Computed values

[PBE+U] BaVSi₃O₉ (Cc): lattice parameter along the a axis = 11.57 Å, b-axis length = 6.713 Å, unit-cell parameter c = 9.859 Å, lattice angle β of the conventional cell = 90.80 deg